Ba2IrNbO6 (space group Fm-3m)
functional: r²SCAN
highest polar longitudinal frequency: 701 cm-1